{"formula": "C4H16In2N2S7Sb2", "sg": "#15", "xc": "r²SCAN+rVV10", "b-axis hole effective mass [m₀]": 1.9, "mh* (∥ a) [m₀]": 2.4}
{"formula": "As4 Hf1 Ni1 Pd3 Ti1 Zr1", "sg": "#6", "xc": "DFT-r2SCAN", "Ni 3d PDOS per atom integrated over occupied states": 8.9, "occupied Ni 3d band centre relative to EF [eV]": -2.11, "Pd 4d PDOS per atom integrated over occupied states": 9.2, "occupied Pd 4d band centre relative to EF [eV]": -3.75, "As 4s PDOS per atom integrated over occupied states": 1.6, "occupied As 4s band centre relative to EF [eV]": -12.09}
{"formula": "Mg3Zn13", "sg": "Amm2", "xc": "DFT-r2SCAN", "CIELAB lightness L*": 94, "CIELAB a* (+ red, − green)": 3, "CIELAB b* (+ yellow, − blue)": 2, "chroma in the CIE L*a*b* colour space": 4}
{"formula": "Hf1 Pt1 Rh2", "sg": "#123", "xc": "DFT-r2SCAN", "ħω_p [eV]": 5.61, "RMS Fermi velocity [×10⁵ m/s]": 5.77, "product of resistivity and mean free path [×10⁻¹⁶ Ω m²]": 9.41, "lowest plasma frequency ωp [eV]": 5.57, "largest principal value of ωp [eV]": 5.64, "ρ0λ along the best axis [×10⁻¹⁶ Ω m²]": 9.17}
{"formula": "Ag4 Au1 In1", "sg": "#12", "xc": "DFT-r2SCAN", "volume [Å³/atom]": 18.0}
{"formula": "Ba5Y8Co4O21", "sg": "I4/m", "xc": "r²SCAN+U", "magnetic moment on the cobalt atom [μ_B]": 2.50}
{"formula": "Ag1 C1 Co1 Y2", "sg": "#123", "xc": "DFT-r2SCAN", "remark": "metallic, and in good metals electrons carry most of the heat", "ratio of bulk to shear moduli (K/G)": 1.86, "longitudinal acoustic velocity [km/s]": 5.28, "transverse acoustic velocity [km/s]": 2.96, "mean sound speed [km/s]": 3.29, "θ_Debye [K]": 371, "amorphous limit of the lattice thermal conductivity [W/mK]": 0.90}
{"formula": "Al2 Mg1 O6 Sn1", "sg": "#146", "xc": "DFT-r2SCAN", "bulk modulus B [GPa]": 203}